Computed values

Q: What does hybrid DFT (HSE06) give for NaCrZr2F11 (C2/m)?
A: The sizes of the largest moments within atomic spheres (Cr) is 3.16 μB.